First-principles data

[r2SCAN meta-GGA] Sr₂CuZn₄Ge₃ [No. 115]: electrons per atom (filled shells, Ge 4p) = 4.0, band centre from the Fermi level (filled shells, Ge 4p) = -2.76 eV
[r²SCAN+rVV10] LuH₂Br [No. 166]: electron mass (in the ab plane) = 0.78 m_e, electron mass (along c) = 0.93 m_e